Formula  Space group  Case  Theory  Remark  Result
NaZnSO4F  C2/c  neutral vacant sulfur site, 32-atom cell, from the pure elements  LDA  doubtful: it includes the strain energy of another functional's geometry  formation energy 14.22 eV
Au5Ag4Ge  P4/mmm  (101) surface, 5.7 Å film  r²SCAN+SOC  doubtful: it includes the strain energy of another functional's geometry  surface energy 0.83 J/m2
(001) TaNb4Se2S2 surface  C2/m  13.9 Å film  r2SCAN  -  surface energy 0.76 J/m2
cubic perovskite SrFeO3  -  neutral antisite iron on the strontium sublattice, 35-atom cell, from the pure elements  PBEsol  -  formation energy 6.22 eV